{"formula": "hexagonal La2O3", "sg": "P-3m1", "case": "N on O's site next to Y on La's site, charge 0, spin 1/2, on the O site with 6 La at a mean 2.73 Å, about Cs symmetry, nucleus: La with 6 O at 2.36 to 2.72 Å and 1 N at 2.71 Å, 2.71 Å from the atom with the most spin, mean of 2 alike", "xc": "DD-PBE0 on HSE06 geometries", "remark": "the isotropic part lacks core polarization", "isotropic hyperfine constant a_iso of ¹³⁹La [MHz]": 23.2, "¹³⁹La dipolar hyperfine term A_dip (A∥ = A_iso + 2A_dip) [MHz]": 14.5}